Computed values

crystal, space group, system, method, electron affinity [eV]
Zn2AgBO4(1 0 0) slab, I-42m, film 4.7 angstroms in thickness, DFT-HSE06, 4.62
CrNa2O4(1 0 0) slab, I-42m, film 11.0 angstroms in thickness, DFT-PBEsol, 3.90